{"compound": "N1 Nb1", "space_group": "#225", "system": "[111] tensile deformation with full transverse and shear relaxation", "method": "DFT-r2SCAN", "remark": "in r2SCAN the structure is unstable, or nearly so, even before it's strained", "d(Nb–N) of the most stretched bond at tensile strain ε = 27.5% [Å]": 2.326, "d(Nb–N) of the most stretched bond at tensile strain ε = 30% [Å]": 2.344, "d(Nb–N) of the most stretched bond at tensile strain ε = 32.5% [Å]": 2.363, "d(Nb–N) of the most stretched bond at tensile strain ε = 35% [Å]": 2.384, "d(Nb–N) of the most stretched bond at tensile strain ε = 37.5% [Å]": 2.406, "d(Nb–N) of the most stretched bond at tensile strain ε = 40% [Å]": 2.428}